Calculated properties

formula; symmetry; system; method; electron affinity (EA) [eV]
Li2Zn2PAs; R3m; (11-20) surface, 6.2 Å film; r2SCAN; 3.38